DFT results

According to PBEsol on HSE06 geometries, the Mg_Ga–v_Ga center in wurtzite GaN (space group P63mc) (charge -1, spin 3/2, about C1 symmetry, nucleus: Ga with 4 N at 1.93 to 1.95 Å, 3.85 Å from the atom with the most spin) (remark: the isotropic part lacks core polarization) has a Fermi contact term for ⁶⁹Ga of -26.6 MHz and a ⁶⁹Ga anisotropic hyperfine parameter b (A∥ = a + 2b) of -0.67 MHz.